First-principles data

Task: estimate the DFT (r2SCAN) result for the lithium ruthenium niobium oxide Li<sub>24</sub>RuNb<sub>7</sub>O<sub>28</sub> [P1] (remark: the magnetic order is undecided).
Answer: net magnetization 0.02 μB/atom

Task: estimate the DFT (r2SCAN) result for Ti<sub>15</sub>SiN<sub>16</sub> [Im-3m].
Answer: volume per atom 9.4 Å3/atom

Task: estimate the DFT (r2SCAN) result for AcAu<sub>2</sub>Cd<sub>4</sub> intermetallic [I4/mmm].
Answer: ΔH<sub>f</sub> -0.28 eV/atom

Task: estimate the hybrid DFT (HSE06) result for the cesium yttrium copper telluride CsY<sub>3</sub>Cu<sub>2</sub>Te<sub>6</sub> [C2/m].
Answer: computed band gap 0.96 eV

Task: estimate the r2SCANh result for Mg<sub>8</sub>Hg<sub>7</sub>Zn<sub>16</sub>SnS<sub>32</sub> [P-42m].
Answer: computed band gap 1.39 eV

Q: What does r2SCAN+rVV10 give for BaNbS3 [P63/mmc]?
A: The ΔH<sub>f</sub> is -1.77 eV/atom.

Q: What does DFT (r2SCAN) give for HoZrCo<sub>4</sub> intermetallic [F-43m] (remark: 4f moments left out)?
A: The net magnetization is 0.59 μB/atom.

Q: What does r2SCAN+rVV10 give for the zinc tin bismuth arsenide ZnSnBiAs [Cc]?
A: The net magnetization is 0.00 μB/atom.